Calculations on Cs2Au3 [Immm] with DFT-r2SCAN yield a theoretical density of 8.98 g/cm3, an energy relative to competing phases of -2 meV/atom, a crystal binding energy relative to isolated atoms of 2.65 eV/atom and a density of states at the Fermi energy of 0.20 per eV per atom.
Calculations on Cd₂NiO₄ [No. 91] (temperature: 600, bands: hse06, carriers: holes, doping: 19) with perturbation theory (r²SCAN+U) yield a high-frequency dielectric constant used as input to AMSET of 8.1.
With r²SCANh, we obtain for ordered ZnI₂.₅Cl₀.₅ [No. 11] a high-frequency dielectric constant of 3.85, a lowest optical phonon frequency ω_opt(Γ) of 8 1/cm and a top of the phonon spectrum at Γ with the LO–TO correction applied of 299 1/cm.
In the lab, B2O3 (amorphous) shows a thermal conductivity of 0.52 W/(m K) (298 K, hot-wire). Calculations on B₂O₃ [No. 41] (temperature: 300) with DFT-r2SCAN yield a κL along c at 300 K (r2SCAN-BTE) of 63.67 W/(m K).
With DFT-PBEsol, we obtain for Ca₁₂N [No. 164] a total magnetic moment per atom of 0.00 μ_B/atom.
Calculations on MgNiO₂ [No. 123] (temperature: 300) with r²SCAN+U (remark: without scattering by spins) yield a largest principal value of the r2SCAN+U BTE lattice thermal conductivity tensor at 300 K of 46.80 W/(m K), a r2SCAN+U BTE mean phonon thermal conductivity at 300 K neglecting phonon-isotope scattering of 48.05 W/(m K), a BTE-calculated LTC along the a axis at 300 K using r2SCAN+U of 46.80 W/(m K), a b-axis κL at 300 K from the phonon BTE with r2SCAN+U of 46.80 W/(m K) and a c-axis lattice thermal conductivity at 300 K from the Boltzmann transport equation with r2SCAN+U of 42.66 W/(m K).
With DFT-r2SCAN, we obtain for SrCaHgSn [No. 129] a total magnetic moment per atom of 0.00 μ_B/atom.
With DFT-r2SCAN, we obtain for Y4Mg3In14Sn3N24 [P3] an E_f of -0.46 eV/atom.